Simulation summary

Task: estimate the r²SCAN result for Sc3As2Se (space group Immm).
Answer: V/N 20.5 Å^3/atom

Task: estimate the r2SCAN+rVV10 result for CaSbAsO6 (space group P312).
Answer: density 5.00 g cm⁻³, energy above the convex hull of competing phases 17 meV/atom and cohesive energy of the solid 4.84 eV/atom